{"formula": "Pb2InGaTe5", "sg": "P3m1", "xc": "r2SCAN+rVV10", "ρ [g/cm3]": 6.52, "energy above the convex hull of competing phases [meV/atom]": 72, "crystal binding energy relative to isolated atoms [eV atom⁻¹]": 3.08, "electronic DOS g(E_F) [per eV per atom]": 0.02}
{"formula": "RhZrSbSe5", "sg": "Pm", "xc": "r2SCAN+rVV10", "ρ [g/cm3]": 6.25, "energy above the convex hull of competing phases [meV/atom]": 47, "crystal binding energy relative to isolated atoms [eV atom⁻¹]": 4.35, "electronic DOS g(E_F) [per eV per atom]": 0.13}
{"formula": "Rh3SbTe5", "sg": "P2/m", "xc": "r2SCAN+rVV10", "ρ [g/cm3]": 8.37, "energy above the convex hull of competing phases [meV/atom]": 18, "crystal binding energy relative to isolated atoms [eV atom⁻¹]": 4.13, "electronic DOS g(E_F) [per eV per atom]": 0.29}
{"formula": "CaFe2N3", "sg": "Cmc21", "xc": "DFT-r2SCAN", "ρ [g/cm3]": 4.30, "energy above the convex hull of competing phases [meV/atom]": 50, "crystal binding energy relative to isolated atoms [eV atom⁻¹]": 4.74, "electronic DOS g(E_F) [per eV per atom]": 0.34}
{"formula": "MoNi2ZnP3", "sg": "R3m", "xc": "r2SCAN+rVV10", "ρ [g/cm3]": 6.57, "energy above the convex hull of competing phases [meV/atom]": 136, "crystal binding energy relative to isolated atoms [eV atom⁻¹]": 4.41, "electronic DOS g(E_F) [per eV per atom]": 0.35}
{"formula": "Zn2RhO4", "sg": "Imma", "xc": "DFT-r2SCAN", "ρ [g/cm3]": 6.50, "energy above the convex hull of competing phases [meV/atom]": 53, "crystal binding energy relative to isolated atoms [eV atom⁻¹]": 4.11}
{"formula": "Ho2Cr2O7", "sg": "P1", "xc": "r2SCAN+U", "ρ [g/cm3]": 7.22, "energy above the convex hull of competing phases [meV/atom]": 34}
{"formula": "NdInVN3", "sg": "P4/mmm", "xc": "DFT-r2SCAN", "ρ [g/cm3]": 6.85, "energy above the convex hull of competing phases [meV/atom]": 158, "electronic DOS g(E_F) [per eV per atom]": 0.30}